Calculations on the recoil ejection of Cl from the surface of a-HfO2 carrying 6.7 OH nm⁻², 1.7 nm⁻² of which were then replaced by Cl (1.19 nm² slab at 0 K, Cl launched at 6.859 eV along the outward normal from 2.32 Å below the top atom, 2 bonds to substrate Hf, single run) with r2SCAN molecular dynamics (remark: a learned potential made the glass) yield a height of the Cl atom above its initial position at 8.74 fs of 0.53 Å, a height of the Cl atom above its initial position at 17.74 fs of 1.04 Å, a height of the Cl atom above its initial position at 26.74 fs of 1.52 Å, a height of the Cl atom above its initial position at 37.24 fs of 2.04 Å, a height of the Cl atom above its initial position at 47.74 fs of 2.53 Å and a height of the Cl atom above its initial position at 59.74 fs of 3.04 Å.